interstitial H atom near the interface of a GeO₂ layer on Ge(110), 2.4 Å into the Ge from interface 2, bonded to 2 Ge at charge +1, bonded to 1 Ge at charge -1; HISS (remark: one site in one model; shallow levels aren't counted); equilibrium charge state at E_F = E_VBM of Ge: 1 e; q at E_F = E_CBM of Ge: -1 e